Calculated properties

When a (001) film of Pd4Ni (about 9 Å thick ({100} on the underlying cubic axes), with Li for the outermost Pd) is calculated with LDA, the work function φ is 3.04 eV. When Hg2ZnSTe2 (space group P3m1) is calculated with Stillinger-Weber (force field), the isotropic shear modulus μ (Hill approximation) is 17.61 GPa, the VRH-averaged elastic modulus E is 47.42 GPa, the elastic constant C11 is 72.41 GPa, the elastic constant C12 is 38.38 GPa, the elastic constant C13 is 39.04 GPa and the elastic constant C33 is 87.10 GPa. We ran PBEsol+DMFT on the point defect Ga_Mn in As1 Ba1 Mn2 P1 (space group I4mm) (1/10 substitution) and found that its maximum PM-phase persistent d-shell moment is 3.791 μB and its maximum instantaneous local moment of a d shell is 3.903 μB. When the (010) surface of Al1 As1 F1 Na1 O4 (space group C2/c) (slab thickness = 8.5 Å) is calculated with HSE06, the specific surface energy is 2.44 J/m2.